r²SCAN+SOC predicts that Al_In in monoclinic Sr3Ag9In2 (space group C2/m) (1 of 4 replaced) has an average DOS within approximately ±0.4 eV of the Fermi level of 0.404 states/eV per atom.